Calculated properties

A Ni<sub>Cu</sub> center in Cu<sub>4</sub>RhCa [F-43m] (1-in-16 replacement) was studied in r²SCAN, where its density of states within about 0.4 eV of the Fermi energy equals 0.435 states/eV per atom. Ge substituting for Ga in Hf2Cu2Ga [P4/mbm] (1 in 6) was studied in r²SCAN, where its a equals 6.506 Å, its c-axis lattice parameter equals 3.870 Å, its average distance from the dopant site to its 4 nearest neighbors equals 2.563 Å and its per-atom volume change ΔV/V<sub>0</sub> equals -0.081 %. Within PBEsol, a neutral V<sub>Sn</sub> center in SnCu<sub>4</sub>Sb [F-43m] (24 atoms per supercell, pure elements as reference) is found to have an energy of formation of -0.07 eV. Within r²SCAN, SnPbCa<sub>2</sub>O<sub>6</sub> [P2<sub>1</sub>/c] is found to have a mean atomic volume of 13.0 Å³ per atom. Within PBEsol, Fe5Al4Si [P4/mmm] is found to have a minimum optical phonon frequency ω<sub>min</sub> at the Γ point (imaginary modes negative) of 113.8 1/cm. Within PBEsol, Ga<sub>2</sub>MnMg<sub>6</sub> [P-62m] (remark: not the ground state; without LO-TO splitting) is found to have a highest Γ-point phonon frequency of 259 1/cm. Within HSEsol, Al substituting for Si in Zr5Si3 [P-31m] (1 in 18) is found to have a density of states within about 0.4 eV of the Fermi energy of 0.362 states/eV per atom. Within r²SCAN, a Na<sub>Mn</sub> center in hexagonal GaMn<sub>3</sub> (1-in-18 replacement) (remark: not the ground state) is found to have a density of states within about 0.4 eV of the Fermi energy of 0.705 states/eV per atom, a spin polarization near the Fermi level of -48.68 %, a net spin magnetization integrated over the cell of 62.02 μ_B and a largest on-site spin moment of 3.822 μ_B.